Calculated properties

| compound | symmetry | theory | remark | result |
|---|---|---|---|---|
| VTiWSi6 | P2 | DFT-PBEsol | - | Debye temperature Θ_D from the average sound velocity 687.1 K |
| CrC4 | P4/mnc | optB88-vdW | doubtful: it includes the strain energy of another functional's geometry | formation enthalpy 0.83 eV atom⁻¹ |